DFT results

DFT (r2SCAN) predicts that monoclinic Ca3 Ga1 Zn2 (C2/c, #15) has a bulk modulus K of 36 GPa.